First-principles data

HISS predicts that a vanadium-on-Mo substitution in Mo3Al2C (molybdenum aluminum carbide) (#213) (1 in every 12 substituted) (remark: doubtful: the cells may differ in a second way, such as a distortion that only some of them made, so their differences needn't come from the stated change) has a density of states within about 0.4 eV of the Fermi level of 0.398 states/eV per atom.
HSE predicts that V2P (Pnma) has a density of states within about 0.4 eV of the Fermi level of 0.532 states/eV per atom.
r²SCAN gives TiPt4S3Se7 (#8) a density of states within about 0.4 eV of the Fermi level of 0.138 states/eV per atom.
GGA-PBEsol predicts that Mg substituting for Sn in BaNi2SnSb (P4/nmm) (25% Mg) has a density of states within about 0.4 eV of the Fermi level of 0.754 states/eV per atom.
GGA-PBEsol gives a neutral Pd vacancy in Fe-Pt-Pd compound FePt4Pd4 (#139) (27-atom host supercell) a density of states within about 0.4 eV of the Fermi level of 1.147 states/eV per atom, a spin polarisation near the Fermi level of -3.61 %, a net spin moment of the cell of 14.47 μB and a largest spin moment on one atom of 3.309 μB.
r²SCAN gives an Al-on-Zn substitution (site 1 of 2) in Mg-Ti-Rh-Zn compound MgTiRh4Zn2 (#123) (1 in every 8 substituted) a density of states within about 0.4 eV of the Fermi level of 0.346 states/eV per atom.
GGA-PBEsol gives a Ta-on-Mo substitution in γ-molybdenum monocarbide (#187) (1 in every 18 substituted) a density of states within about 0.4 eV of the Fermi level of 0.256 states/eV per atom.
r²SCAN gives the Ta-Mo compound Ta3Mo5 (#229) a density of states within about 0.4 eV of the Fermi level of 0.563 states/eV per atom.
r²SCAN gives a neutral Mn-on-Ga antisite in MnPd3Ga2 (P4/mmm) (24-atom cell) a density of states within about 0.4 eV of the Fermi level of 0.402 states/eV per atom, a spin polarisation near the Fermi level of -15.42 %, a net spin moment of the cell of 22.53 μB and a largest spin moment on one atom of 4.271 μB.
GGA-PBEsol gives MnPtNi2N (P4/mmm) (remark: doubtful: it relaxed to a cell whose proportions differ from the given one's by over 8%) a density of states within about 0.4 eV of the Fermi level of 1.000 states/eV per atom and a largest spin moment on one atom of 2.671 μB.
DFT-LDA gives ZrMo3S7Te (P3m1) a density of states within about 0.4 eV of the Fermi level of 0.185 states/eV per atom.
r²SCAN predicts that a neutral interstitial H atom in Mg-Ga compound MgGa12 (#204) (26-atom host supercell) has a density of states within about 0.4 eV of the Fermi level of 0.350 states/eV per atom.
OFR2 predicts that the V-Ir-Au compound V6IrAu (#200) has a density of states within about 0.4 eV of the Fermi level of 1.068 states/eV per atom.
rev-vdW-DF2 gives Rh2Pd7 (P-31m) a density of states within about 0.4 eV of the Fermi level of 1.762 states/eV per atom.
r2SCAN+SOC gives a Ta-on-Zr substitution in Zr-In compound Zr2In9 (#164) (1 in every 6 substituted) a density of states within about 0.4 eV of the Fermi level of 0.406 states/eV per atom.
SG4 predicts that Hf substituting for Ta in L12 TaCo3 (Pm-3m) (1 in 8) has a density of states within about 0.4 eV of the Fermi level of 1.129 states/eV per atom.
HSE predicts that a neutral interstitial N atom in Hf-Pd compound Hf2Pd (#227) (24-atom host supercell) (remark: doubtful: the k-mesh, or the interpolation on it, may be too coarse) has a density of states within about 0.4 eV of the Fermi level of 0.501 states/eV per atom.
rMS-RPBEl predicts that the neutral Ba self-interstitial in BaLaTe2 (barium lanthanum telluride) (#160) (28-atom host supercell) has a density of states within about 0.4 eV of the Fermi level of 0.554 states/eV per atom.
GGA-PBEsol predicts that HfTa2Zr3GaBi2 (#38) has a density of states within about 0.4 eV of the Fermi level of 0.689 states/eV per atom.
r2SCAN+rVV10 predicts that the Y-Al compound Y2Al (#62) has a density of states within about 0.4 eV of the Fermi level of 0.847 states/eV per atom.
HISS predicts that HfCu2 (P6/mmm) has a density of states within about 0.4 eV of the Fermi level of 0.374 states/eV per atom.
GGA-PBEsol gives the Ba-Sr-Pt compound Ba3SrPt (#166) a density of states within about 0.4 eV of the Fermi level of 0.775 states/eV per atom.
HSE predicts that a S-on-Bi substitution in indium bismuthide (InBi) (#129) (1 in every 16 substituted) has a density of states within about 0.4 eV of the Fermi level of 0.243 states/eV per atom.
HSE predicts that a neutral Ti vacancy in TiIrGe (titanium iridium germanide) (#190) (36-atom host supercell) has a density of states within about 0.4 eV of the Fermi level of 0.337 states/eV per atom.